- wurtzite AlN, scandium incorporated on the aluminum sublattice neighboring a vacant aluminum site, net magnetization 3 μB (q = 0), 2 μB (q = -1): HSE06 (remark: the spin is unsure; such values missed their lab check) spectral width of the emission at T = 0 K (e⁻ capture, initial q = 0) 0.46 eV, emission FWHM at 0 K for hole capture in charge state -1 0.43 eV
- anatase TiO2 (space group I41/amd), N on O's site, net spin 0 μB at charge +5 and 1 μB at charge +4: HISS (remark: it has rearranged away from the named sites; one charge is never the lowest (negative U); an unsure charge correction; the host also self-traps holes; such values missed their lab check) emission FWHM at 0 K for hole capture in charge state +4 0.67 eV
- rhombohedral LaAlO3 (space group R-3c), vacant oxygen site, net magnetization 0 μB (q = +2), 1 μB (q = +1): DD-r²SCAN (remark: such values missed their lab check) spectral width of the emission at T = 0 K (e⁻ capture, initial q = +2) 0.56 eV, emission FWHM at 0 K for hole capture in charge state +1 0.55 eV
- antiferrodistortive SrTiO3, manganese incorporated on the titanium sublattice, net magnetization 3 μB (q = 0), 4 μB (q = -1): HSE06 (remark: depends on the cell's size; may include a distortion of the host itself; such values missed their lab check) emission FWHM at 0 K for hole capture in charge state -1 0.59 eV
- zinc-blende GaAs, gallium on the arsenic site, net magnetization 0 μB (q = 0), 1 μB (q = -1): DD-r²SCAN (remark: the spin is unsure; such values missed their lab check) spectral width of the emission at T = 0 K (e⁻ capture, initial q = 0) 0.21 eV, emission FWHM at 0 K for hole capture in charge state -1 0.09 eV
- theta-Al2O3, vacant aluminum site, 4-coordinate Al site, mean Al–O bond length 1.77 Å, spin-only moments 2 μB (charge -1) and 1 μB (charge -2), charge -1 in a higher-lying local minimum: DD-r²SCAN (remark: such values missed their lab check) spectral width of the emission at T = 0 K (e⁻ capture, initial q = -1) 0.82 eV, emission FWHM at 0 K for hole capture in charge state -2 0.76 eV
- tetragonal GeO2, platinum incorporated on the germanium sublattice, net magnetization 1 μB (q = +1), 0 μB (q = 0): HSE06 (remark: such values missed their lab check) spectral width of the emission at T = 0 K (e⁻ capture, initial q = +1) 0.57 eV
- 4H-SiC, silicon on the carbon site neighboring a vacant carbon site, on a hexagonal C lattice site and a quasi-cubic C lattice site, respectively, total spin moment 0 μB in the 0 charge state and 1 μB in the -1 charge state: HSE06 (remark: such values missed their lab check) emission FWHM at 0 K for hole capture in charge state -1 0.39 eV
- zinc-blende CdTe (space group F-43m), gold incorporated on the cadmium sublattice, net magnetization 1 μB (q = 0), 0 μB (q = -1): HSE06 (remark: such values missed their lab check) spectral width of the emission at T = 0 K (e⁻ capture, initial q = 0) 0.10 eV, emission FWHM at 0 K for hole capture in charge state -1 0.08 eV
- HfZrO4 (space group Pc), vacancy of O next to a vacancy of Zr, on the O site with 1 Hf + 2 Zr neighbours at a mean 2.11 Å, net spin 1 μB at charge +1 and 0 μB at charge 0, in a metastable form at charge +1: DD-r²SCAN (remark: such values missed their lab check) spectral width of the emission at T = 0 K (e⁻ capture, initial q = +1) 0.58 eV
- β-Ga2O3 (space group C2/m), C on O's site next to interstitial H, on the O site with 3 Ga neighbours at a mean 1.91 Å, net spin 0 μB at charge +3 and 1 μB at charge +2, in a metastable form at charge +3: HISS (remark: it has rearranged away from the named sites; one charge is never the lowest (negative U); the host also self-traps holes; such values missed their lab check) emission FWHM at 0 K for hole capture in charge state +2 0.60 eV
- C (space group Fd-3m), substitutional beryllium impurity neighboring a vacancy, net magnetization 1 μB (q = -1), 2 μB (q = -2): HSE06 (remark: such values missed their lab check) spectral width of the emission at T = 0 K (e⁻ capture, initial q = -1) 0.21 eV, emission FWHM at 0 K for hole capture in charge state -2 0.10 eV
- diamond cubic Si, substitutional aluminum impurity neighboring a substitutional platinum impurity, net magnetization 1 μB (q = 0), 0 μB (q = -1): HSE06 (remark: the spin is unsure; such values missed their lab check) spectral width of the emission at T = 0 K (e⁻ capture, initial q = 0) 0.12 eV, emission FWHM at 0 K for hole capture in charge state -1 0.10 eV
- hexagonal GaN, lithium incorporated on the gallium sublattice neighboring sulfur incorporated on the nitrogen sublattice, net magnetization 1 μB (q = 0), 0 μB (q = -1): DD-r²SCAN (remark: such values missed their lab check) spectral width of the emission at T = 0 K (e⁻ capture, initial q = 0) 0.46 eV
- zircon (ZrSiO4), fluorine incorporated on the oxygen sublattice, net magnetization 0 μB (q = +1), 1 μB (q = 0): HISS (remark: one charge is never the lowest (negative U); such values missed their lab check) emission FWHM at 0 K for hole capture in charge state 0 0.60 eV
- A-La2O3, carbon incorporated on the oxygen sublattice, μ_tot(q = +5) = 1 μB, μ_tot(q = +4) = 0 μB, q = +4 in a metastable atomic configuration: DD-r²SCAN (remark: one charge is never the lowest (negative U); an unsure charge correction; the host also self-traps holes; such values missed their lab check) emission FWHM at 0 K for hole capture in charge state +4 0.65 eV
- cubic BN, nitrogen on the boron site, μ_tot(q = -1) = 1 μB, μ_tot(q = -2) = 0 μB, q = -1 in a metastable atomic configuration: r²SCAN (remark: such values missed their lab check) emission FWHM at 0 K for hole capture in charge state -2 0.53 eV
- zinc-blende GaP (space group F-43m), palladium incorporated on the gallium sublattice, net magnetization 2 μB (q = +1), 3 μB (q = 0): HSE06 (remark: the spin is unsure; such values missed their lab check) spectral width of the emission at T = 0 K (e⁻ capture, initial q = +1) 0.13 eV
- β-Si3N4, hafnium incorporated on the silicon sublattice neighboring magnesium incorporated on the silicon sublattice, net magnetization 1 μB (q = -1), 0 μB (q = -2): HSE06 (remark: such values missed their lab check) spectral width of the emission at T = 0 K (e⁻ capture, initial q = -1) 0.58 eV, emission FWHM at 0 K for hole capture in charge state -2 0.52 eV
- bixbyite In2O3 (space group Ia-3), tin incorporated on the indium sublattice neighboring a vacant indium site, at In sites with 6 O neighbors (average 2.18 Å) and 6 O neighbors (average 2.19 Å), spin moment 1 μB in the -1 charge state and 0 μB in the -2 charge state, with the -2 charge state in a metastable structure: r²SCAN (remark: one charge is never the lowest (negative U); the host also self-traps holes; such values missed their lab check) emission FWHM at 0 K for hole capture in charge state -2 0.33 eV
- Si2N2O (space group Cmc21), manganese incorporated on the silicon sublattice, net magnetization 3 μB (q = 0), 4 μB (q = -1): DD-r²SCAN (remark: such values missed their lab check) spectral width of the emission at T = 0 K (e⁻ capture, initial q = 0) 0.67 eV, emission FWHM at 0 K for hole capture in charge state -1 0.58 eV
- monoclinic HfO2, carbon incorporated on the oxygen sublattice neighboring a vacant oxygen site, at O sites with 3 Hf neighbors (average 2.08 Å) and 3 Hf neighbors (average 2.08 Å), spin moment 1 μB in the +3 charge state and 0 μB in the +2 charge state, with the +2 charge state in a metastable structure: DD-r²SCAN (remark: it has rearranged away from the named sites; one charge is never the lowest (negative U); such values missed their lab check) spectral width of the emission at T = 0 K (e⁻ capture, initial q = +3) 0.46 eV
- rutile SnO2 (space group P42/mnm), Ca on Sn's site, net spin 2 μB at charge +2 and 3 μB at charge +1, in a metastable form at charge +2: HISS (remark: may be a broken-symmetry spin state; the spin is unsure; such values missed their lab check) spectral width of the emission at T = 0 K (e⁻ capture, initial q = +2) 0.55 eV
- diamond-cubic Ge (space group Fd-3m), substitutional phosphorus impurity neighboring a substitutional phosphorus impurity, net magnetization 1 μB (q = +1), 0 μB (q = 0): DD-r²SCAN (remark: the pair isn't bound at some charges; such values missed their lab check) spectral width of the emission at T = 0 K (e⁻ capture, initial q = +1) 0.10 eV, emission FWHM at 0 K for hole capture in charge state 0 0.11 eV
- monoclinic ZrO2, carbon incorporated on the oxygen sublattice, 3-coordinate O site, mean O–Zr bond length 2.09 Å, spin-only moments 2 μB (charge +2) and 1 μB (charge +1), charge +2 in a higher-lying local minimum: HSE06 (remark: one charge is never the lowest (negative U); the host also self-traps holes; such values missed their lab check) emission FWHM at 0 K for hole capture in charge state +1 0.53 eV
- α-quartz SiO2, fluorine incorporated on the oxygen sublattice neighboring magnesium incorporated on the silicon sublattice, net magnetization 1 μB (q = 0), 0 μB (q = -1): r²SCAN (remark: such values missed their lab check) spectral width of the emission at T = 0 K (e⁻ capture, initial q = 0) 0.61 eV
- 2H-MoS2 (space group P63/mmc), Ti on Mo's site, net spin 0 μB at charge 0 and 1 μB at charge -1: HSE06 (remark: such values missed their lab check) spectral width of the emission at T = 0 K (e⁻ capture, initial q = 0) 0.04 eV, emission FWHM at 0 K for hole capture in charge state -1 0.04 eV
- wurtzite ZnO, indium incorporated on the zinc sublattice neighboring hydrogen in an interstitial position, μ_tot(q = +1) = 1 μB, μ_tot(q = 0) = 0 μB, q = 0 in a metastable atomic configuration: HISS (remark: one charge is never the lowest (negative U); the pair isn't bound at some charges; such values missed their lab check) emission FWHM at 0 K for hole capture in charge state 0 0.44 eV
- cubic CaF2, lanthanum incorporated on the calcium sublattice, net magnetization 0 μB (q = -1), 1 μB (q = -2): HISS (remark: a lower electronic state was found; such values missed their lab check) emission FWHM at 0 K for hole capture in charge state -2 0.56 eV
- cubic BAs, nickel incorporated on the boron sublattice, net magnetization 2 μB (q = -1), 1 μB (q = -2): r²SCAN (remark: such values missed their lab check) emission FWHM at 0 K for hole capture in charge state -2 0.13 eV